Simulation summary

Within PET-OMat-S (machine-learned potential), NiIn2SnO6 (space group No. 187) ((0001) plane strained biaxially by +3.6%, remaining dimensions unchanged) is found to have an E(ε) − E(0) of 33.89 meV/atom and a mean in-plane stress σ∥ (positive = tensile) of 10.47 GPa.
Within SevenNet-l3i5 (machine-learned potential), CoNiIn (space group P3m1) (+2% biaxial strain in the (0001) plane) is found to have an E(ε) − E(0) of 8.054 meV/atom and a mean in-plane stress σ∥ (positive = tensile) of 4.541 GPa.
Within r2SCAN, stannite Cu2HgSnSe4 (space group No. 121) (+4.5% [100]/[001] shear strain) is found to have an E(ε) − E(0) of 4.625 meV/atom and a stress in shear of 1.347 GPa.
Within PET-OMAD-S (machine-learned potential), HfVB2 (space group No. 31) (+0.75% [001]/[010] shear strain) is found to have an E(ε) − E(0) of 0.319 meV/atom and a stress in shear of 1.281 GPa.
Within PBEsol, GeSi3 (space group No. 42) ([001] axis strained uniaxially by -1%) is found to have an E(ε) − E(0) of 0.572 meV/atom and a uniaxial stress σ (positive in tension) of -0.824 GPa.
WAl5 (space group No. 182) ([0001] axis strained uniaxially by +0.8%) was studied in PET-MAD-S 1.6 (machine-learned potential), where its E(ε) − E(0) equals 0.662 meV/atom and its uniaxial stress σ (positive in tension) equals 1.817 GPa.
LiMoP2O8 (space group No. 14) ([100] axis strained uniaxially by -4.5%) was studied in CHGNet 0.3.0 (machine-learned potential), where its E(ε) − E(0) equals 4.414 meV/atom and its uniaxial stress σ (positive in tension) equals -2.066 GPa.
Within PBE, rhombohedral germanium(II) telluride (+3% (0001) biaxial strain) is found to have an E(ε) − E(0) of 12.65 meV/atom and a mean in-plane stress σ∥ (positive = tensile) of 2.437 GPa.
A sheet of WS2 (-1% biaxial strain in its plane) was studied in revPBE, where its E(ε) − E(0) equals 3.677 meV/atom and its average in-plane stress (tensile positive) equals -1.797 N/m.
Within GFN1-xTB (tight binding), InAlPAs (space group No. 160) (-1% (0001) biaxial strain) is found to have an E(ε) − E(0) of 1.589 meV/atom and a mean in-plane stress σ∥ (positive = tensile) of -1.042 GPa.
Sn5Ge5Si6 (space group Cm) (+1.5% biaxial strain in the (001) plane) was studied in PET-OMat-S (machine-learned potential), where its E(ε) − E(0) equals 3.883 meV/atom and its mean in-plane stress σ∥ (positive = tensile) equals 1.560 GPa.
Within PBEsol, Mg4SSeTe2 (space group No. 111) (-0.5% (001) biaxial strain) is found to have an E(ε) − E(0) of 0.173 meV/atom and a mean in-plane stress σ∥ (positive = tensile) of -0.189 GPa.
corundum divanadium trioxide (+1.5% [0001]/[1-100] shear strain) was studied in CHGNet 0.3.0 (machine-learned potential) (remark: doubtful: it relaxed to a cell whose proportions differ from the given one's by over 8%), where its E(ε) − E(0) equals 0.129 meV/atom and its stress in shear equals 0.229 GPa.
Hf4Co7Ge6 (space group Im-3m) (-1.2% biaxial strain in the (110) plane) was studied in PET-OMat-S (machine-learned potential), where its E(ε) − E(0) equals 4.589 meV/atom and its mean in-plane stress σ∥ (positive = tensile) equals -4.388 GPa.
Within SevenNet-0+D3(BJ) (machine-learned potential), CuPt-ordered InGaAs2 (space group No. 160) ([0001] axis strained uniaxially by +0.5%) is found to have an E(ε) − E(0) of 0.132 meV/atom and a uniaxial stress σ (positive in tension) of 0.337 GPa.
Within Stillinger-Weber (force field), an atomically thin sheet of WMoSe4 (biaxial strain ε∥ = +0.8%) is found to have an E(ε) − E(0) of 1.781 meV/atom and an average in-plane stress (tensile positive) of 1.119 N/m.
Within PET-OMAD-S (machine-learned potential), MgZnSe2 (space group No. 156) (+0.8% (0001) biaxial strain) is found to have an E(ε) − E(0) of 0.905 meV/atom and a mean in-plane stress σ∥ (positive = tensile) of 0.739 GPa.
Within optB88-vdW, Ge2ZrTiO6 (space group No. 160) ([0001] axis strained uniaxially by +2.4%) is found to have an E(ε) − E(0) of 2.653 meV/atom and a uniaxial stress σ (positive in tension) of 2.631 GPa.
AuAg2CuIn12 (space group No. 25) (+1.6% (100) biaxial strain) was studied in r2SCAN (remark: doubtful), where its E(ε) − E(0) equals 2.551 meV/atom.
Within MACE-MPA-0 (machine-learned potential), MnVN2 (space group No. 166) ([11-20] axis strained uniaxially by -3%) is found to have an E(ε) − E(0) of 4.354 meV/atom and a uniaxial stress σ (positive in tension) of -5.798 GPa.
Within rigid-ion Morse (force field), Ti2ZrSnO8 (space group No. 82) (under uniaxial strain of +2.4% in the [001] direction, other dimensions fixed) is found to have an E(ε) − E(0) of 3.526 meV/atom and a uniaxial stress σ (positive in tension) of 4.005 GPa.
3R-moly disulfide (space group No. 160) (-0.75% (0001) biaxial strain) was studied in PBE+D3(BJ), where its E(ε) − E(0) equals 1.903 meV/atom and its mean in-plane stress σ∥ (positive = tensile) equals -2.178 GPa.
LaYAl2O6 (space group No. 121) ([001] axis strained uniaxially by -3%) was studied in r2SCAN, where its E(ε) − E(0) equals 9.635 meV/atom and its uniaxial stress σ (positive in tension) equals -10.00 GPa.
Within PBE, Ta2Nb3N5 (space group No. 8) (+1% (001) biaxial strain) is found to have an E(ε) − E(0) of 4.558 meV/atom and a mean in-plane stress σ∥ (positive = tensile) of 6.716 GPa.
Within SevenNet-l3i5 (machine-learned potential), defect chalcopyrite CdGa2Se4 (space group I-4) (-1.5% biaxial strain in the (001) plane, other dimensions held) is found to have an E(ε) − E(0) of 2.601 meV/atom and a mean in-plane stress σ∥ (positive = tensile) of -1.059 GPa.
Within PBEsol, Sc2GaN3 (space group No. 71) (under uniaxial strain of +3.6% in the [100] direction, other dimensions fixed) is found to have an E(ε) − E(0) of 17.61 meV/atom and a uniaxial stress σ (positive in tension) of 14.39 GPa.
W3MoS4Se4 (space group Pmm2) (+1% biaxial strain in the (010) plane) was studied in PBE+D3(BJ), where its E(ε) − E(0) equals 2.840 meV/atom and its mean in-plane stress σ∥ (positive = tensile) equals 2.542 GPa.
Within PET-OMat-S+D3(BJ) (machine-learned potential), Li2TaNbO6 (space group No. 146) ([0001] axis strained uniaxially by -0.8%) is found to have an E(ε) − E(0) of 0.414 meV/atom and a uniaxial stress σ (positive in tension) of -1.585 GPa.
Sn4Ge7Si (space group No. 156) (+1.6% (0001) biaxial strain) was studied in LDA (remark: doubtful), where its E(ε) − E(0) equals 5.241 meV/atom.
An atomically thin sheet of nickel monoselenide (biaxial strain ε∥ = +2%) was studied in SevenNet-0 (machine-learned potential), where its E(ε) − E(0) equals 1.300 meV/atom and its average in-plane stress (tensile positive) equals 0.316 N/m.
CoAuSn8 (space group No. 21) ([100] axis strained uniaxially by -3%) was studied in SevenNet-0 (machine-learned potential), where its E(ε) − E(0) equals 2.231 meV/atom and its uniaxial stress σ (positive in tension) equals -0.962 GPa.
Within MACE-MPA-0 (machine-learned potential), Ti4Co7Ge6 (space group No. 229) (+2.25% [110]/[001] shear strain) is found to have an E(ε) − E(0) of 2.110 meV/atom and a stress in shear of 2.267 GPa.